Simulation summary

clean (0001) surface of β-Si3N4, surface N atom (bonded to H and 2 Si; 0.4 Å below the adsorbate-free surface's top heavy atom) beside reacted SiMe3(NMe2) (split into C4H11NSi (on N and Si), H (on N) and CH3 (on Si)), adsorption density 0.67 nm⁻² by r2SCAN+rVV10 (remark: the surface is metastable, as it has a lower form; other products may be lower) -> r(N-H) 1.01 Å, d_min(N–Si) 1.68 Å, longest N–Si bond 1.73 Å
monoclinic (P21/c) Hf0.5Zr0.5O2 with Al on 12.5% and Ce on 6.25% of cation sites and compensating vacancies on 3.12% of O sites, unstressed, disorder represented by a single Hf13Zr13Al4Ce2O62 quasirandom cell by r2SCAN+rVV10 -> average dynamical charge of Al, Born (transverse) 3.35 e, average dynamical charge of Hf, Born (transverse) 5.10 e, average dynamical charge of Zr, Born (transverse) 5.24 e, average dynamical charge of Ce, Born (transverse) 5.24 e, average dynamical charge of O, Born (transverse) -2.55 e
trigonal W2C (space group No. 162), Ru dissolved, rich limits from the elemental reference phases or the onset of spontaneous vacancy formation, neglecting secondary compound phases by optB86b-vdW on r2SCAN geometries (remark: the same calculation in r2SCAN missed its lab check) -> activation energy for W-vacancy-mediated diffusion at equilibrium under W-rich conditions, referenced to the most stable site 4.22 eV, equilibrium activation energy Q for diffusion via W vacancies in the C-rich limit, measured from its lowest-energy site 4.14 eV
monoclinic ZrO2 (space group P21/c), Pb on Zr's site, in its lowest form at each charge by HSEsol (remark: not checked against measurements) -> transition level (0/2-) above E_v 3.23 eV, d(E_T − E_V)/dp, 0/-2 level 43 meV/GPa, rate of change with pressure of E_C − E_T for the (0/-2) level -36 meV/GPa
a-InGaZnO (In:Ga:Zn = 1:4:1), Ga atom (bonded to 4 O; 3.14 Å from the defect) at an O vacancy holding one H (charge +1; as H on metal; the missing O was bonded to 3 Ga; nearest metals Ga at 1.8 Å, Ga at 2.3 Å, Ga at 2.8 Å, Ga at 3.0 Å and Ga at 3.1 Å) by LAK on r2SCAN geometries (remark: such values missed their lab check; a learned potential made the glass) -> ⁷¹Ga NMR quadrupolar coupling parameter C_Q 26.0 MHz
m-HfO2(-111) surface with mixed hydroxylation, 2.3 bridging and 2.3 terminal OH per nm², reaction O-Hf(NEtMe)3* → O-HfH(NEtMe)2* + MeN=CHMe (β-hydride elimination; following O-H* + Hf(NEtMe)4 → O-Hf(NEtMe)3* + HNEtMe; the grafted Hf is bonded to two O of the surface), 1.31 nm² surface cell by transition-state theory on HSE06-D3(BJ)//r2SCAN+rVV10 (remark: not checked against measurements; the products lie above the transition state) -> lg(k/s⁻¹) at 100 °C -13.7, lg(k/s⁻¹) at 200 °C -8.0, lg(k/s⁻¹) at 300 °C -4.3, lg(k/s⁻¹) at 400 °C -1.7
a-InGaZnO4 (cooling rate 270 K/ps), O atom (bonded to 3 In and 1 Zn; 2.36 Å from the defect) at interstitial H (charge -1; as a hydroxyl; nearest metals Ga at 2.4 Å, In at 2.5 Å, Zn at 2.6 Å, In at 2.7 Å and Zn at 2.7 Å) by r2SCAN (remark: such values missed their lab check; a learned potential made the glass; it may ionize in a larger cell; metals trap two of the electrons, and in HSE06 such forms are almost never as stable as charge +1; includes a lasting rearrangement of the glass) -> ¹⁷O quadrupolar coupling constant C_Q 1.53 MHz, asymmetry parameter η of the electric field gradient tensor 0.62
surface reaction RhCl3(ads) + SiCl3(ads) → RhCl2(ads) + SiCl4(ads) on the Si-terminated (011) surface of MnP-type RhSi (lattice parameters b < a < c) by rev-vdW-DF2 (remark: this method puts whole depositions too far uphill) -> reaction energy with each species adsorbed separately 0.51 eV